Task: estimate the DFT-r2SCAN result for Au₂Se (space group Pn-3m, no. 224).
Answer: mass per unit volume 9.26 g/cm³, energy relative to competing phases 91 meV per atom and energy of cohesion 3.12 eV per atom

Q: What does r²SCAN+rVV10 give for Sb₂O₃ (space group P2₁/m, no. 11)?
A: The mass per unit volume is 5.84 g/cm³, the energy relative to competing phases is 18 meV per atom and the energy of cohesion is 4.26 eV per atom.
When Sb2O3 (phase not stated) is measured, the density is 5.5 g/cm³ and the cohesive energy is 4.14 eV per atom (heats of formation).

Q: What does DFT-r2SCAN give for ScAu₂ (space group I4/mmm, no. 139)?
A: The mass per unit volume is 13.25 g/cm³, the energy relative to competing phases is -94 meV per atom and the Fermi-level density of states is 0.34 per eV per atom.

Q: What does r²SCAN+rVV10 give for (H₃O)Cl (space group R3m, no. 160)?
A: The mass per unit volume is 1.67 g/cm³, the energy relative to competing phases is -32 meV per atom and the energy of cohesion is 3.20 eV per atom.

Task: estimate the r²SCAN+D4 result for TaCCl (space group Pmmn).
Answer: mass per unit volume 6.78 g/cm³, energy relative to competing phases 239 meV per atom and Fermi-level density of states 0.00 per eV per atom

Q: What does DFT-r2SCAN give for Cs₂SnI₆ double perovskite?
A: The mass per unit volume is 4.59 g/cm³, the energy relative to competing phases is -43 meV per atom and the energy of cohesion is 2.43 eV per atom.

Q: What does DFT-r2SCAN give for Ra5Ba3Te8I8 (space group Cm)?
A: The mass per unit volume is 5.85 g/cm³, the energy relative to competing phases is 5 meV per atom and the energy of cohesion is 3.47 eV per atom.

Q: What does r²SCAN+rVV10 give for NaBiS₂ (space group I4₁/amd, no. 141)?
A: The mass per unit volume is 5.34 g/cm³, the energy relative to competing phases is 22 meV per atom and the energy of cohesion is 3.33 eV per atom.

Task: estimate the DFT-r2SCAN result for Zn₂W₃O₈ (space group P6₃mc, no. 186).
Answer: mass per unit volume 9.34 g/cm³ and energy of cohesion 5.80 eV per atom

Task: estimate the r²SCAN+rVV10 result for RbAu₅ (space group P6/mmm, no. 191).
Answer: mass per unit volume 13.78 g/cm³, energy relative to competing phases -39 meV per atom, energy of cohesion 3.50 eV per atom and Fermi-level density of states 0.21 per eV per atom

Task: estimate the DFT-r2SCAN result for Ca₂IrH₆ (space group Fm-3m, no. 225).
Answer: mass per unit volume 4.89 g/cm³, energy relative to competing phases 17 meV per atom, energy of cohesion 3.48 eV per atom and Fermi-level density of states 0.15 per eV per atom

Task: estimate the r²SCAN+rVV10 result for Cs2GeSe4 (space group C2/m).
Answer: mass per unit volume 4.36 g/cm³, energy relative to competing phases -19 meV per atom and energy of cohesion 3.29 eV per atom
As measured, Cs2GeSe4 (monoclinic) has a density of 4.34 g/cm³ (single crystal, calculated from X-ray cell).

Task: estimate the DFT-r2SCAN result for Fe₃Al₂Ge₃ (space group P-1, no. 2).
Answer: mass per unit volume 6.86 g/cm³, energy of cohesion 4.13 eV per atom and Fermi-level density of states 0.216 per eV per atom

Task: estimate the DFT-r2SCAN result for Ti2SbS (space group P63/mmc).
Answer: mass per unit volume 5.84 g/cm³, energy of cohesion 4.79 eV per atom and Fermi-level density of states 0.54 per eV per atom

Q: What does r²SCAN+rVV10 give for PbO (space group C2/c, no. 15)?
A: The mass per unit volume is 9.72 g/cm³, the energy relative to competing phases is 15 meV per atom and the energy of cohesion is 4.23 eV per atom.
Experiment gives PbO (litharge, tetragonal, P4/nmm) a density of 9.334 g/cm³ (X-ray). Experiment gives PbO (red, P4/nmm) a cohesive energy of 3.4214 eV per atom (0 K).

Task: estimate the DFT-r2SCAN result for NbVAs (space group Pnma).
Answer: mass per unit volume 7.98 g/cm³, energy relative to competing phases -14 meV per atom, energy of cohesion 5.30 eV per atom and Fermi-level density of states 0.64 per eV per atom

Task: estimate the r²SCAN+rVV10 result for Ba₂CdTe₃ (space group Pnma, no. 62).
Answer: mass per unit volume 5.70 g/cm³, energy relative to competing phases -7 meV per atom and energy of cohesion 3.80 eV per atom

Task: estimate the r²SCAN+rVV10 result for NaBaLaCl6 (space group P3).
Answer: mass per unit volume 3.68 g/cm³, energy relative to competing phases -3 meV per atom and energy of cohesion 4.48 eV per atom

Task: estimate the r²SCAN+U result for NaLi2CoF6 (space group R3).
Answer: mass per unit volume 3.27 g/cm³ and energy relative to competing phases 22 meV per atom

Task: estimate the r²SCAN+D4 result for PtHf₂Se₆ (space group P-3m1, no. 164).
Answer: mass per unit volume 7.73 g/cm³ and energy relative to competing phases 3 meV per atom

Q: What does rev-vdW-DF2 give for TiOF (space group Pmmn, no. 59)?
A: The mass per unit volume is 3.97 g/cm³, the energy relative to competing phases is 88 meV per atom and the Fermi-level density of states is 0.50 per eV per atom.
In the lab, TiOF (rutile, P42/mnm) shows a density of 4.22 g/cm³ (X-ray density, X-ray cell).

Task: estimate the r²SCAN+rVV10 result for LiGaGeSe₄ (space group I-4, no. 82).
Answer: mass per unit volume 4.55 g/cm³ and energy of cohesion 3.51 eV per atom

Q: What does DFT-r2SCAN give for Sr3Ca (space group Pm-3m)?
A: The mass per unit volume is 2.36 g/cm³, the energy of cohesion is 1.85 eV per atom and the Fermi-level density of states is 0.81 per eV per atom.

Task: estimate the r²SCAN+rVV10 result for Bi₂TeCl (space group R-3m, no. 166).
Answer: mass per unit volume 7.06 g/cm³, energy relative to competing phases 23 meV per atom, energy of cohesion 2.74 eV per atom and Fermi-level density of states 0.05 per eV per atom